- hafnium disulphide, neutral sulfur-site vacancy (V_S) in a sheet, cell size N_atoms = 36: DFT-PBE (remark: doubtful) total magnetic moment per cell 0.490 μB, largest local spin magnetic moment μ_spin 0.032 μB
- ordered Mg0.5Zn0.5O (space group P4/mmm, no. 123), nitrogen incorporated on the oxygen sublattice (N_O) (next to 4 Mg and 2 Zn), 1 in every 16 substituted: PW91 (remark: doubtful: the moment doesn't fit the electron count, so bands are partly filled on this k-mesh) total magnetic moment per cell 0.566 μB, largest local spin magnetic moment μ_spin 0.158 μB
- zinc-blende GeC (space group F-43m), N substituting for C, 1 in 16: DFT-PBE (remark: doubtful) total magnetic moment per cell 0.267 μB, largest local spin magnetic moment μ_spin 0.003 μB
- ordered Hf0.25Ti0.75O2 (space group Cm, no. 8), niobium incorporated on the titanium sublattice (Nb_Ti) (site 1 of 3), 16.7% Nb substitution: DFT-PBEsol (remark: doubtful) total magnetic moment per cell 0.073 μB, largest local spin magnetic moment μ_spin 0.018 μB
- chromium trifluoride (space group R-3c, no. 167), neutral chromium self-interstitial (Cr_i), cell size N_atoms = 32: BLYP total magnetic moment per cell 30 μB, largest local spin magnetic moment μ_spin 3.688 μB
- wurtzite MgTe (space group P63mc), Ga substituting for Mg, 1 in 18: DFT-PBE (remark: doubtful) total magnetic moment per cell 0.499 μB, largest local spin magnetic moment μ_spin 0.112 μB
- ordered Si0.5Ge2.5N4 (space group Pm, no. 6), neutral nitrogen-site vacancy (V_N) (site 8 of 8), cell size N_atoms = 28: PBE+D3 (remark: doubtful) total magnetic moment per cell 0.497 μB, largest local spin magnetic moment μ_spin 0.249 μB
- ordered Ge1.5Si1.5N4 (space group R3, no. 146), neutral germanium-site vacancy (V_Ge), cell size N_atoms = 28: DFT-PBE total magnetic moment per cell 4 μB, largest local spin magnetic moment μ_spin 0.508 μB